Calculated properties

Compound  Space group  Method  Mass per unit volume [g/cm3]  Mean nearest-neighbour distance [Å]  Lattice constant a [Å]  b-axis length [Å]  Cell parameter along the c axis [Å]  β (conventional cell) [deg]
monoclinic FO2Sb  Cc, monoclinic  rVV10  5.542  1.995  8.677  5.208  5.551  124.4